Y:HfO2, monoclinic P21/c, with Y on 6.25% of cation sites, compensating V_O on 1.56% and uncompensated V_O on 3.12% of O sites, fully relaxed, single Hf30Y2O61 SQS
functional: HSE06 on r2SCAN+rVV10 geometries
remark: not checked against measurements; an electronic state is unsure
energy of the highest filled state with respect to the polar Pca2_1 phase's, with the anions as the alignment reference: -0.07 eV
lowest unoccupied level relative to that of the polar Pca21 phase, aligned at the anions: -0.02 eV